Within PBE0, Ag<sub>2</sub>Cl<sub>6</sub>MgSn [R3] is found to have a calculated band gap of 4.96 eV.

Within vdW-DF-C09, NaSr2SbO [P4/mmm] (remark: without LO-TO splitting) is found to have a highest phonon wavenumber at q = 0 (without LO–TO splitting) of 326 cm⁻¹.

Al<sub>6</sub>Pt<sub>4</sub>RhRu [I4/mmm] was studied in HISS, where its calculated band gap equals 0.00 eV.

Cr<sub>2</sub>MnSe<sub>4</sub> [P-1] was studied in r2SCAN (remark: doubtful), where its heat of formation equals -0.88 eV per atom.

Bi4SOSe2Cl4 [Cm, no. 8] was studied in MACE-MPA-0+D3(BJ) (machine-learned potential) (remark: doubtful: it relaxed to a cell whose proportions differ from the given one's by over 8%), where its shear modulus (VRH average) equals 10.14 GPa, its E<sub>Hill</sub> equals 26.97 GPa, its ω<sub>max</sub>(Γ) of the simulation cell equals 426.5 cm⁻¹, its excess enthalpy over a mechanical mixture of P3m1 Bi<sub>2</sub>SSeCl<sub>2</sub> and P3m1 Bi<sub>2</sub>OSeCl<sub>2</sub> equals 7.619 meV per atom and its Poisson's ratio (Hill) equals 0.330.

AsInZr<sub>2</sub> [R3m] was studied in HSE06, where its atomic volume equals 22.3 Å^3/atom.

Within HSE06, HfAg2Au [I4/mmm] is found to have a calculated band gap of 0.00 eV.

Cu<sub>2</sub>Ge<sub>2</sub>Y [I4/mmm] was studied in LDA, where its DOS within ~0.2 eV of E<sub>F</sub> equals 0.234 states/eV per atom.

Within PBEsol, Ga4AsPSb2 [I-4] is found to have an atomic volume of 24.6 Å^3/atom.

Co<sub>2</sub>CuNb<sub>3</sub> [P-3m1] was studied in PBEsol+DMFT, where its maximum dynamically screened moment of a d shell in the paramagnetic state equals 0.160 Bohr magnetons, its maximum equal-time d-shell moment equals 1.746 Bohr magnetons and its m*/m<sub>band</sub> equals 1.265.

InO<sub>8</sub>ScW<sub>2</sub> [P-3m1] was studied in v2-sregTM, where its average electron effective mass equals 1.25 m0.

CaPbSe<sub>2</sub> [P4/mmm] (with the lattice vectors of SrPbSe<sub>2</sub>) was studied in r2SCAN (remark: doubtful), where its mean electronic dielectric constant ε<sub>∞</sub> equals 9.944 and its directionally averaged long-wavelength refractive index equals 3.154.

GeSi<sub>5</sub> [P2/m] was studied in GFN1-xTB (tight binding), where its atomic volume equals 22.3 Å^3/atom.

Within LDA, MnPb2 [I4/mcm] (on the lattice of MnSn2) is found to have a magnetic moment per atom of 0.90 Bohr magnetons per atom.

Within revTPSS, CsAgS [P4/nmm] (remark: doubtful) is found to have a m<sub>h</sub>* (harmonic average over directions) of 0.839 m0.

CaMg<sub>2</sub>Sb<sub>2</sub> [P-3m1] (at 2 gigapascals) was studied in LDA, where its calculated minimum direct band gap equals 1.442 eV.